crystal & symmetry & method & average nearest-neighbor distance around Ag (CN = 2) [Å] & average nearest-neighbor distance around Au (CN = 2) [Å] \\
\hline
Na₃Ag₂AuF₆ & C2/m, no. 12 & PBEsol & 2.057 & 1.985 \\